{"compound": "Sc2MoMn", "space_group": "P4mm", "system": "(110) surface, 6.4 Å film", "method": "HSE06", "calculated band gap [eV]": 0.00}
{"compound": "(001) Ti2Hf2N3 surface", "space_group": "#12", "system": "5.1 Å film", "method": "HSE06", "calculated band gap [eV]": 0.00}
{"compound": "AgCuF6", "space_group": "R-3", "system": "(11-20) surface, 7.9 Å film", "method": "HSE06", "calculated band gap [eV]": 1.32}
{"compound": "(100) AlCuCo surface", "space_group": "#11", "system": "7.7 Å film", "method": "HSE03", "calculated band gap [eV]": 0.00}
{"compound": "In3NPSb", "space_group": "#8", "method": "HSE06", "calculated band gap [eV]": 0.00}
{"compound": "Co2Fe2Ge", "system": "(0001)-cut slab, about 12 Å thick (on the ordered crystal's own axes), with Ni for the outermost Fe", "method": "HSE06", "calculated band gap [eV]": 0.00}
{"compound": "(101) In2Rh surface", "space_group": "#140", "system": "10.7 Å film", "method": "PBEsol", "calculated band gap [eV]": 0.00}
{"compound": "(010) TiWO4 surface", "space_group": "#18", "system": "9.9 Å film", "method": "HSE06", "calculated band gap [eV]": 1.34}
{"compound": "BeCN2", "space_group": "I-4m2", "method": "WC", "calculated band gap [eV]": 3.69}
{"compound": "(010) LiSeAsS surface", "space_group": "#8", "system": "10.6 Å film", "method": "TASK", "calculated band gap [eV]": 1.34}
{"compound": "Mo3W2S4Se6", "space_group": "#8", "method": "HSE12s", "calculated band gap [eV]": 1.33}
{"compound": "Hf5BN4", "space_group": "#87", "method": "SCAN+rVV10", "calculated band gap [eV]": 0.00}
{"compound": "WMo", "space_group": "Cmme", "system": "(010) surface, 8.9 Å film", "method": "r2SCAN", "calculated band gap [eV]": 0.00}
{"compound": "Ni2AuIn", "space_group": "I-4m2", "method": "HSE06", "calculated band gap [eV]": 0.00}
{"compound": "PtAgBi2", "space_group": "P-3m1", "system": "(10-10) surface, 3.8 Å film", "method": "PBEsol", "calculated band gap [eV]": 0.00}
{"compound": "rock-salt MgS", "space_group": "Fm-3m", "method": "HSE06", "calculated band gap [eV]": 3.81}